* amorphous InGaZnO4 of low density (5.53 g/cm³), O atom (neighbours Ga at 1.82 Å (which has 5 O), Ga at 1.88 Å (5 O), Zn at 1.92 Å (4 O); 3.46 Å from the defect) at interstitial H (charge -1; as H on metal; nearest metals In at 1.9 Å, In at 2.3 Å, Ga at 3.2 Å, In at 3.2 Å and In at 3.3 Å): r2SCAN meta-GGA (remark: such values missed their lab check; a learned potential made the glass; usually not the lowest form at this charge) NQCC C_Q for ¹⁷O 5.03 MHz, EFG asymmetry parameter η 0.35